Simulation summary

formula  symmetry  system  functional  result
C1 Hf5 Sn3  No. 193  -  r²SCAN  density 11.99 g/cm³; energy above competing phases -4 meV/atom; cohesive energy 6.11 eV/atom; states at Fermi level 0.57 per eV per atom
Cr3 La5 O18 Tc3  No. 1  -  r²SCAN  calculated band gap 0.95 eV
ordered AlAs0.5P0.5  No. 122  -  DD-r2SCANH with spin-orbit coupling  excess of the least direct gap over the band gap by DD-r2SCANH 0.00 eV
Au4 In3 Sn3  No. 187  -  r²SCAN  volume 23.6 Å³ per atom
In1 S3 Sc1  No. 70  no spin  r²SCAN  volume 22.2 Å³ per atom
Ca2 I6 In1 Rb1  No. 11  -  r2SCAN+rVV10  energy of formation -1.56 eV per atom
Ca1 Ge1 H1 Ni1  No. 129  -  anisotropic Eliashberg theory in PBEsol  superconducting temperature by anisotropic Eliashberg theory 0.2 K
B1 Li1 O4 Si1  No. 82  -  HSE  energy of formation -2.62 eV per atom
Pb3O4 (trilead tetraoxide)  No. 55  -  r2SCAN+rVV10  bulk modulus 54 GPa
Li4SnS4 (lithium orthothiostannate)  No. 114  -  GGA-PBEsol  volume 18.4 Å³ per atom
Al2 Cs1 F7  No. 51  -  r2SCAN+rVV10  shear modulus 39.4 GPa; Young's modulus 97.3 GPa
NaLiGeF6  R3  -  an optimally tuned hybrid (PBE-based)  tuned share of exact exchange at short range 44.4 %; spread of the Wannier function that it's tuned on 0.94 Å²
Br2 Tl1  No. 88  -  HSE  calculated band gap 2.38 eV
O5 Pr2 S2 Ti2  No. 139  -  r²SCAN  volume 15.9 Å³ per atom
B1 Li5 O4  No. 59  -  GGA-PBE  energy of formation -2.08 eV per atom
B3 Be1 O6 Rb1  No. 1  -  r2SCAN+rVV10  shear modulus 24.1 GPa; Young's modulus 59 GPa